Computed values

crystal & symmetry & case & functional & remark & result \\
\hline
MgIn2GeN4 & Pmn21 & - & r²SCAN & - & calculated direct gap E_g^dir 1.45 eV \\
ScGe & Cmcm & - & r²SCAN & - & ρ(300 K) for 8 nm × 8 nm wire from r2SCAN 16.9 μΩ-cm \\
Ag16Ta15ReO48 & R-3 & - & r²SCAN & - & crystal density 9.27 g cm⁻³; signed distance to the hull of all other phases (positive above) 33 meV per atom; atomisation energy per atom 6.02 eV/atom; DOS(E_F) 0.00 per eV per atom \\
calcium neodymium telluride (CaNdTe2) & P4/nmm & - & r²SCAN & 4f moments left out & net magnetic moment μ 0.00 μB per atom \\
Rb2SiTe5 & I4/mcm & - & HSE & - & calculated band gap E_g 1.20 eV \\
HgZn$_{3}$S$_{4}$ & #31 & substitutional K impurity at the Zn site & the study of a defect (r2SCAN, against HSE06's band edges) & - & E_f(defect) at E_F = (E_V + E_C)/2 for the most favorable chemical potentials 2.07 eV \\
Y3Si6N11 & P4bm & (1 0 0) slab & HSE06, as a correction to r2SCAN+rVV10 & - & IP_HSE06 5.63 eV; depth of the HSE06 conduction band minimum below the vacuum level 1.33 eV \\
RhSb16Si16Te47 & P1 & - & r2SCAN+rVV10 & - & ΔH_f -0.12 eV/atom \\